DFT results

a-Al2O3 slab with 7.2 surface OH per nm², reaction Mo(MeCp)(CO)2(NO) → Mo(MeCp)(CO)(NO)* + CO (Mo(MeCp)(CO)2(NO) = dicarbonyl(methylcyclopentadienyl)(nitrosyl)molybdenum) at a full inhibitor layer of acetic acid (bound by AcOH + OH* → C2H3O2* + H2O; 5.4 per nm²), less one molecule per cell,, 1.11 nm² of surface per supercell / r²SCAN+rVV10 (remark: one patch of a glass that a learned potential made; the reference layer relaxed to a lower form; the slab has a lower form) / transition-state Mo–O distance (reacting atoms) 2.46 angstrom / transition-state Mo–C distance (reacting atoms) 2.50 angstrom
amorphous Si3N4 with 4.3 NH2 and 4.3 NH per nm², reaction [C2H3O2]* + MoF6 → F* + [C2H3O2]MoF5 at a full inhibitor layer of acetic acid (bound by AcOH + NH2* → C2H3O2* + NH3; 4.3 per nm²), less one molecule per cell,, 1.16 nm² cell / r²SCAN+rVV10 (remark: an unconfirmed saddle; one patch of a glass that a learned potential made; the slab has a lower form) / transition-state Mo–O distance (reacting atoms) 2.03 angstrom / transition-state F–Si distance (reacting atoms) 1.75 angstrom / transition-state Mo–F distance (reacting atoms) 2.81 angstrom / transition-state O–Si distance (reacting atoms) 2.94 angstrom